[DFT (PBEsol)] Cu7Si (Fm-3m), +1% uniaxial strain along [110], other dimensions held: density of states within about 0.2 eV of the Fermi level = 0.279 states/eV per atom, energy relative to the unstrained cell = 0.961 meV/atom, uniaxial stress, positive in tension = 2.671 GPa
[PET-OMat-S (machine-learned potential)] Sc2Ni5RhB4 (Cmmm) (remark: doubtful: the cell and its end members may not have kept one structure): energy of mixing from ScRh3B2 and ScNi3B2 in the P6/mmm structure = 7.648 meV/atom
[r²SCAN+D3(BJ)-ATM] Ga3AlO6 (R-3): volume = 9.6 Å³ per atom
[hybrid DFT (HSE06)] hexagonal GaPd2Mg (P63/mmc, No. 194): volume = 16.7 Å³ per atom
[SevenNet-l3i5 (machine-learned potential)] ZrCo2BSi (I4mm): bulk modulus = 213 GPa
[EAM (force field)] orthorhombic CuPtZr4 (Cmmm, No. 65) (remark: doubtful: it relaxed to a cell whose proportions differ from the given one's by over 8%; without LO-TO splitting): highest zone-center phonon = 204 cm⁻¹
[hybrid DFT (HSE06)] orthorhombic Co2NbZr2 (Immm, No. 71), ε_biax = +2.4% in the (001) plane: computed band gap = 0.00 eV
[hybrid DFT (HSE06)] Zr3In3Al2 (P-62m): lowest optical phonon at the zone centre (negative if imaginary) = 79.87 cm⁻¹